Computed values

Task: estimate the r2SCAN+rVV10 result for PdGeTe3 (C2/m, No. 12).
Answer: formation energy from the elements -0.2 eV/atom

Task: estimate the r2SCAN+rVV10 result for Cs8Au2S3 (Cmmm, No. 65).
Answer: formation energy from the elements -0.9 eV/atom

Task: estimate the r2SCAN meta-GGA result for LaGe3N5 (P212121).
Answer: formation energy from the elements -0.6 eV/atom

Q: What does r2SCAN meta-GGA give for Au4Be3 (I4/mmm, No. 139)?
A: The formation energy from the elements is -0.1 eV/atom.

Q: What does r2SCAN meta-GGA give for Nb5VRu2 (I4/mmm, No. 139)?
A: The formation energy from the elements is -0.2 eV/atom.

Task: estimate the r2SCAN+rVV10 result for C14H16N2O5S (P-1).
Answer: formation energy from the elements -0.3 eV/atom

Task: estimate the r2SCAN meta-GGA result for AsAtO5 (Cc, No. 9).
Answer: formation energy from the elements -0.8 eV/atom

Task: estimate the r2SCAN meta-GGA result for CsHgCdF6 (C2/m, No. 12).
Answer: formation energy from the elements -2.1 eV/atom